clean (100)-oriented TiN surface, reaction Ru(dmbd)(CO)3 → Ru(CO)3* + dmbd* (Ru(dmbd)(CO)3 = tricarbonyl(2,3-dimethylbutadiene)ruthenium) at a full inhibitor layer of trimethoxy(propyl)silane (bound by Si(nPr)(OMe)3 → SiC5H13O2* + CH3O*; 1.7 per nm²), less one molecule per cell,, 1.78 nm² surface unit cell by r²SCAN+rVV10 (remark: an unconfirmed saddle) -> partial charge of the reacting Ti atom at the transition state from Bader analysis 1.85 e, partial charge of the reacting N atom at the transition state from Bader analysis -1.75 e, partial charge of the reacting Ru atom at the transition state from Bader analysis 0.61 e